First-principles data

With DFT (LDA), we obtain for hexagonal Hf4C2AsSe (#187) a computed electronic band gap of 0.00 eV.

With DFT-HSE06, we obtain for orthorhombic GaInO3 (#63) a computed electronic band gap of 2.73 eV. Experimentally, GaInO3 (β-Ga2O3 type, C2/m) has a band gap of 3.3 eV (approximate).

With MS0, we obtain for hexagonal Y2GeC (#194) a computed electronic band gap of 0.00 eV.

Calculations on rhombohedral TaSe2 (tantalum(IV) selenide) (#166) with BEEF-vdW yield a computed electronic band gap of 0.00 eV. In experiments on TaSe2 (2H, P63/mmc), the band gap is 0 eV (a metal, no gap).

Calculations on ScCoZn (Imma) (+2% biaxial strain in the (100) plane) with DFT-PBEsol yield a computed electronic band gap of 0.00 eV.

Calculations on CdSn2S3 (I4/mmm) (I4/mmm order) with DFT-HSE06 yield a computed electronic band gap of 0.00 eV.

Calculations on trigonal LiGeBiSe3 (#156) (ordered P3m1 structure with 33% unlike-atom pairs) with DFT-HSE06 yield a computed electronic band gap of 1.37 eV.

With GLLB-SC, we obtain for tetragonal BaScGeF (#129) a computed electronic band gap of 1.49 eV.